| crystal | system | functional | remark | result |
|---|---|---|---|---|
| subsurface H_i below the stepped Ru(10-15) surface | 1.0 H atoms/nm², lowest-energy site 2.15–4.3 Å below the surface | rev-vdW-DF2 | - | largest host-lattice atomic displacement u_max 0.05 angstrom; elastic energy of the host crystal 0.11 eV |
| an extra Mg atom in organosilicate glass (SiCOH) with CH2 as a quarter of its bridges | charge 0, mean over cells' lowest sites | DFT-r2SCAN | not checked against measurements; the glass is a bond-switching model | heat of solution relative to bulk Mg 0.67 eV; solution energy referenced to the isolated Mg atom -1.04 eV |
| polar orthorhombic HfO2 with Ce substituting for 6.25% of the cations | (001) layer under equibiaxial strain of -2%, one Hf30Ce2O64 special quasi-random cell, domain-wall-free polarization reversal through the tetragonal phase | r2SCAN+rVV10 | - | average anion displacement relative to the cations 0.583 angstrom; effective anion charge averaged over the switching path -2.01 e |
| Ge-H oxidation of GeH2(GeH3)-H (Ge cluster model) by CH3COOOH(aq) | one-step oxidation, [etchant] = 1 M, 3 extra explicit H2O | ωB97M-V/C-PCM//B3LYP-D4 | this method missed its lab check; probably too high, as this functional overestimates saddles with a long O-O bond | ΔG‡ vs separated reactants (Ge–O and H–O formation, Ge–H and O–O cleavage, transfer of 2 H, 25 °C) 145.7 kJ/mol |
| wurtzite GaN with Ca on 8.33% of the cation sites and Hf on 8.33% of the cation sites | (0001) film at +2% biaxial strain, one quasi-random Ga40Ca4Hf4N48 cell | r2SCAN+rVV10 | not checked against measurements | k_t² 7.0 % |
| second transition state for cleavage of the Ga–As bond in the GaAs cluster model Ga(OH)2(H2O)-AsH2 by OH⁻ in water | 6 further explicit waters, etchant at 1 mol/L, hydrolysis; at this point: H transfer | ωB97M-V/SMD//B3LYP-D4 | - | net atomic charge of the gallium centre from intrinsic atomic orbitals 1.35 e; IAO partial charge of the leaving arsenic atom -0.45 e |
| thermal ALD of RhAl on Al/Rh-terminated RhAl(110) from Rh(Me-amd)(CO)2, then Al(CH3)3 | doses: 10 Pa for 2 s then 100 Pa for 10 s, with 5 s purges, Me-amd: N,N'-dimethylacetamidinate | a mean-field microkinetic model on r2SCAN+rVV10//rev-vdW-DF2 (worse than guessing on published processes) | this model missed its lab check; growth from the precursor alone may be false; the precursor already loosens a ligand as it lands; the model has no sink for the precursor's carbon, so any that stays limits growth; unlimited, CVD-like growth from an endless supply of gas, off the film's composition, with solid C favoured | net Al loading per cycle at T = 400 °C 250 atoms/nm²; net Rh loading per cycle at T = 400 °C 120000 atoms/nm² |
| perovskite-type KNbO3 | P4mm phase, (001) film, biaxial strain of -2% | r2SCAN+rVV10 | not checked against measurements | strain energy with respect to the stress-free structure 27.5 meV per formula unit; in-plane stress (σ_xx + σ_yy)/2 (tensile positive) -4.4 GPa |
| single Ru atom on freestanding 1H-MoS2 monolayer with one S vacancy in the top S layer | - | rev-vdW-DF2 on r2SCAN+rVV10 geometries | not checked against measurements; assumes that the spin changes freely | permeation barrier through the sheet from the upper side, relative to the adsorption site where the atom lands 3.80 eV; bottom-to-top penetration barrier (E_b) from the as-landed adsorbed state 2.05 eV |
| perovskite BaTiO3:Sc,Ta (1 Sc_Ti + 1 Ta_Ti per 8 f.u.) | most stable configuration found, fully relaxed, monoclinic Cm, pseudocubic a ≤ b ≤ c | r2SCAN+rVV10 | not checked against measurements | cell parameter a 4.017 angstrom; lattice parameter b 4.017 angstrom; lattice constant c 4.071 angstrom; V per formula unit 65.69 Å3; mean metal–anion–metal bridging angle between octahedra 173.7 degrees; maximum deviation of the cell angles from 90° 0.1 degrees |
| SrTiO3 (perovskite, 4 f.u.) with Ca-for-Ti substitution (×1) and O vacancy (×1) | stress-free Cm structure, most stable atomic arrangement found | r2SCAN+rVV10 | not checked against measurements; the perovskite cell is partly reconstructed | fraction of O character at the top of the valence band 0.95; normalized projection of the CBM onto Ti atoms 0.95 |
| 4H-SiC | Co dopant on a Si site, at the 2b Wyckoff position with 4 C nearest neighbours, average distance 1.89 Å | DFT-HSE06 | this method missed its lab check on levels | PL band width W(300 K) for hole capture by the -2 state 0.39 eV |
| hydroxylated m-ZrO2(001) (7.5 bridging OH nm⁻²) | reaction O-H* + Zr(NMe2)4 → O-Zr(NMe2)3* + HNMe2 (first ligand exchange), cell cross-section 1.07 nm² parallel to the surface | RPBE//r2SCAN+rVV10 | not checked against measurements; includes a rearrangement after desorption; other bonds change too | E_des (product) -0.47 eV |
| β-Si3N4(0001) with a mixed termination of 6.0 NH2 nm⁻² and 6.0 NH nm⁻² | etch step (*N)2(*NH)ZrF + H2O(g) → (*N)2ZrF(OH)···*NH2 (H2O adding across the Zr-N back bond (to *NH); Zr in place of the reacting Si atom; the site also has a dative bond to *NH), computational cell spanning 1.50 nm² in the surface plane | RPBE//r2SCAN+rVV10 | not checked against measurements | energy of adsorption before reaction (negative = favourable) -0.01 eV; ΔE_rxn from isolated reactants to product -0.36 eV |
| two-atom system of uncharged He and La in free space | for the lowest-energy unrestricted determinant found | scalar-relativistic r2SCAN | - | expectation value of S² at a separation of 0.8 Å 3.76; expectation value of S² at a separation of 0.9 Å 3.76; expectation value of S² at a separation of 1 Å 3.76; expectation value of S² at a separation of 1.1 Å 3.76; expectation value of S² at a separation of 1.2 Å 3.76; expectation value of S² at a separation of 1.3 Å 3.76 |
| amorphous Al2O3 MIM capacitor with Ru(0001) electrodes | Al atom (bonded to 4 O at 1.74 to 1.77 Å; 4.4 Å into the amorphous Al2O3 from the electrode's outer plane) in a stack | r2SCAN ΔSCF | atoms' shifts narrowly missed their lab check; one small model of the interface; the stack has a lower, rebuilt form; the shift's zero is unsure by a few tenths of an eV; the frozen core made Al's shifts 12% off in test molecules | aluminum 2p binding energy minus its average over the amorphous Al2O3 region 3 to 5.5 Å away from the metal 0.32 eV |